When CuPt-ordered AlGaAs2 (under 2 GPa pressure) is calculated with GW (G0W0 from PBEsol), the calculated direct gap Eg,dir is 1.876 eV.
When Mg2HgS3 (space group P6_3mc, #186) is calculated with MACE-MPA-0 (machine-learned potential), the shear modulus (VRH average) is 17.25 GPa, the aggregate Young's modulus Y (VRH) is 46.75 GPa, the elastic constant C11 is 78.55 GPa, the elastic constant C12 is 46.08 GPa, the elastic constant C13 is 36.02 GPa and the elastic constant C33 is 90.84 GPa.
When Pb2ZrSnO6 (space group Fm-3m) is calculated with GGA-PBE (remark: doubtful: it includes the strain energy of another functional's geometry), the enthalpy of formation is -1.80 eV/atom.
We ran optB88-vdW on NbTa5 (space group Pmmm, #47) and found that its electronic DOS in a window of about ±0.2 eV centered on the Fermi energy is 1.131 states/eV per atom.
When SnPdAuBi (space group P3m1, #156) is calculated with GGA-PBE, the volume is 23.6 Å³ per atom.
We ran GGA-PBEsol on AgTa (space group P4/nmm, #129) (+1.5% shear, axes [110] and [001]) and found that its electronic DOS in a window of about ±0.2 eV centered on the Fermi energy is 0.811 states/eV per atom, its average electron speed at the Fermi level is 4.156 10⁵ m/s, its energy relative to the unstrained structure is 1.077 meV/atom and its τ is 1.324 GPa.
When Ni6PtFe (space group P4/mmm, #123) is calculated with WC, the net magnetic moment μ is 0.89 Bohr magnetons per atom.
When cubic LaAlO3 (space group Pm-3m) (-3% uniaxial strain along [110]) is calculated with r²SCAN+D3(BJ), the electron effective mass m* is 0.52 m₀.